With PBEsol, we obtain for a neutral potassium vacancy defect (VK) in orthorhombic CsKSb₃ [Fmmm, No. 69] (periodic cell with 30 atoms) (remark: doubtful) a net spin magnetisation per cell of 0.339 Bohr magnetons and a largest local spin magnetic moment μ_spin of 0.022 Bohr magnetons. With PBEsol, we obtain for a neutral zirconium vacancy defect (VZr) in cubic CdZrF₆ [Fm-3m, No. 225] (periodic cell with 32 atoms) a net spin magnetisation per cell of 4 Bohr magnetons and a largest local spin magnetic moment μ_spin of 0.445 Bohr magnetons. Calculations on Pb substituting for In (site 2 of 2) in KScIn2Br6 [R3] (1 in 6) with PBEsol yield a net spin magnetisation per cell of 1 Bohr magnetons and a largest local spin magnetic moment μ_spin of 0.431 Bohr magnetons. Calculations on a neutral aluminum-on-nitrogen antisite (AlN) (site 2 of 4) in rhombohedral Y₆ScAlN₈ [R-3m, No. 166] (periodic cell with 48 atoms) with PBEsol (remark: doubtful: the moment doesn't fit the electron count, so bands are partly filled on this k-mesh) yield a net spin magnetisation per cell of 1.074 Bohr magnetons and a largest local spin magnetic moment μ_spin of 0.209 Bohr magnetons. Calculations on the neutral nitrogen self-interstitial (Nᵢ) in tetragonal Ga₄NPAs₂ [P-4m2, No. 115] (periodic cell with 32 atoms) with r²SCAN yield a net spin magnetisation per cell of 1 Bohr magnetons and a largest local spin magnetic moment μ_spin of 0.234 Bohr magnetons. Calculations on Sc substituting for Mg in MgVI4 [R-3m] (1 in 4) with LDA yield a net spin magnetisation per cell of 13 Bohr magnetons and a largest local spin magnetic moment μ_spin of 2.571 Bohr magnetons. Calculations on a neutral arsenic vacancy defect (VAs) (site 3 of 3) in monoclinic InAl₄P₂As₃ [Cm, No. 8] (periodic cell with 30 atoms) with PBEsol (remark: doubtful) yield a net spin magnetisation per cell of 0.320 Bohr magnetons and a largest local spin magnetic moment μ_spin of 0.030 Bohr magnetons. Calculations on a neutral manganese-on-nickel antisite (MnNi) in tetragonal Mn₅FeNi₄ [P4/m, No. 83] (periodic cell with 30 atoms) with HSE06 yield a net spin magnetisation per cell of 80 Bohr magnetons and a largest local spin magnetic moment μ_spin of 3.957 Bohr magnetons.